DFT results

According to LAK on r²SCAN geometries, an In atom (bonded to 6 O at 2.09 to 2.49 Å) in low-density a-InGaZnO4 model with ρ = 5.53 g·cm⁻³ (pristine structure from quench run 1) (remark: such values missed their lab check, which had only other elements; a learned potential made the glass) has an indium-115 quadrupolar coupling C_Q of -240 MHz. At the LAK on r²SCAN geometries level, an In atom (with a share of the trapped electrons; neighbours O at 2.04, 2.06, 2.08 and 2.13 Å; nearest metal In at 3.02 Å; 2.73 Å from the defect) at an O vacancy (charge 0; the missing O was bonded to 3 In and 1 Zn; nearest metals In at 1.8 Å, Zn at 2.4 Å, In at 2.6 Å, In at 2.7 Å and In at 3.0 Å) in amorphous In-Zn oxide (In:Zn = 5:1) (remark: such values missed their lab check, which had only other elements; a learned potential made the glass; it may ionize in a larger cell; the sign means little, as η is near 1) shows an indium-115 quadrupolar coupling C_Q of 336 MHz and an asymmetry parameter η of the electric field gradient tensor of 0.89. According to HSE06 on r²SCAN geometries, an In atom (with a share of the trapped electrons; neighbours O at 2.08, 2.12, 2.19, 2.20 and 2.34 Å; nearest metal Ga at 3.07 Å; 2.19 Å from the defect) at an O vacancy holding one H (charge -1; as H on metal; the missing O was bonded to 3 In; nearest metals In at 1.5 Å, In at 2.2 Å, Ga at 2.5 Å, In at 2.7 Å and In at 3.5 Å) in amorphous In-Ga-Zn-O (In:Ga:Zn = 3:1:2) (remark: such values missed their lab check, which had only other elements; a learned potential made the glass; it may ionize in a larger cell; metals trap two of the electrons, and in HSE06 such forms are almost never as stable as charge +1; includes a lasting rearrangement of the glass) has an indium-115 quadrupolar coupling C_Q of -301 MHz and an asymmetry parameter η of the electric field gradient tensor of 0.40. According to r2SCAN, an In atom (bonded to 6 O; 2.30 Å from the defect) at an O vacancy holding one H (charge +1; as H on metal; the missing O was bonded to 3 In and 1 Zn; nearest metals In at 2.0 Å, In at 2.3 Å, In at 2.5 Å, Zn at 2.6 Å and Zn at 2.6 Å) in amorphous indium-zinc oxide (1:1 In:Zn) (remark: such values missed their lab check, which had only other elements; a learned potential made the glass; the sign means little, as η is near 1) has an indium-115 quadrupolar coupling C_Q of 152 MHz and an asymmetry parameter η of the electric field gradient tensor of 0.97. According to LAK on r²SCAN geometries, an In atom (bonded to 5 O; 2.92 Å from the defect) at an O vacancy holding one H (charge +1; as H on metal; the missing O was bonded to 3 In; nearest metals In at 2.1 Å, In at 2.3 Å, In at 2.4 Å, In at 2.9 Å and Zn at 3.2 Å) in amorphous In-Ga-Zn-O (In:Ga:Zn = 10:1:1) (remark: such values missed their lab check, which had only other elements; a learned potential made the glass) has an indium-115 quadrupolar coupling C_Q of -192 MHz. According to HSE06 on r²SCAN geometries, an In atom (bonded to 5 O at 2.12 to 2.16 Å) (the lower in coupling of 2 such) in amorphous In-Ga-Zn oxide (In:Ga:Zn = 4:2:3) (defect-free, quenched sample 6) (remark: such values missed their lab check, which had only other elements; a learned potential made the glass) has an indium-115 quadrupolar coupling C_Q of -135 MHz. At the LAK on r²SCAN geometries level, an In atom (bonded to 5 O; 3.45 Å from the defect) at interstitial H (charge -1; as H on metal; nearest metals In at 1.8 Å, Ga at 2.0 Å, Ga at 2.6 Å, Zn at 2.8 Å and In at 3.4 Å) in amorphous In-Ga-Zn-O (In:Ga:Zn = 5:1:3) (remark: such values missed their lab check, which had only other elements; a learned potential made the glass; usually not the lowest form at this charge; the sign means little, as η is near 1) shows an indium-115 quadrupolar coupling C_Q of -147 MHz. According to LAK on r²SCAN geometries, an In atom (bonded to 5 O and 1 H; to 6 O without the defect; 2.09 Å from the defect) at an O vacancy holding two H (charge +2; as one H on metal and a hydroxyl; the missing O was bonded to 3 In; nearest metals In at 2.0 Å, In at 2.3 Å, In at 2.6 Å, In at 2.9 Å and In at 3.3 Å) in amorphous In-Ga-Zn-O (In:Ga:Zn = 5:1:6) (remark: such values missed their lab check, which had only other elements; a learned potential made the glass) has an indium-115 quadrupolar coupling C_Q of -298 MHz.